Simulation summary

The neutral C interstitial in tetragonal VPd6Sb (vanadium palladium antimonide) [P4/mmm] (cell size N_atoms = 32) was studied in r²SCAN, where its D(E) averaged from about 0.4 eV below to about 0.4 eV above E_F equals 0.621 states/eV per atom, its spin polarisation near the Fermi level equals 32.36 %, its total spin moment per cell equals 6.65 μ_B and its highest spin magnetic moment among all atomic sites equals 1.957 μ_B.
A Pd substitutional on Ir in trigonal Sc3Ir3Ge2Si [P31m] (1 of 9 replaced) was studied in optB86b-vdW, where its D(E) averaged from about 0.4 eV below to about 0.4 eV above E_F equals 0.395 states/eV per atom.
Within r²SCAN, a neutral B interstitial in Zr6N2O [Pnnm] (36-atom cell) is found to have a D(E) averaged from about 0.4 eV below to about 0.4 eV above E_F of 0.574 states/eV per atom.
Within optB88-vdW, the neutral C interstitial in cubic Mg-Ni-Ga compound Mg3Ni2Ga [Fd-3m] (cell size N_atoms = 24) is found to have a D(E) averaged from about 0.4 eV below to about 0.4 eV above E_F of 0.430 states/eV per atom.